formula	case	theory	remark	result
α-cristobalite SiO2(101) with 4.9 Si-H per nm²	etch step (*O)3SiH + HF(g) → (*O)2SiHF + *OH (HF breaking the Si-O back bond), A_cell = 1.63 nm²	HSE06-D3(BJ)//r2SCAN+rVV10	r2SCAN+rVV10 missed its lab check on barriers	activation barrier (from the adsorbed state) 1.19 eV; transition-state energy (relative to the separated reactants) 0.92 eV; reverse barrier 0.78 eV
Cl-terminated Si(001)-(2×1)	reaction GeH2(g) + Cl* → GeH2Cl* (insertion in a surface bond) at a surface Si atom, in-plane supercell area 2.36 nm²	ωB97M-V//r2SCAN+rVV10	not checked against measurements	activation barrier (from the adsorbed state) 0.13 eV; transition-state energy (relative to the separated reactants) -0.25 eV; reverse barrier 1.47 eV; overall barrier (largest rise from any state to a later one) 0.13 eV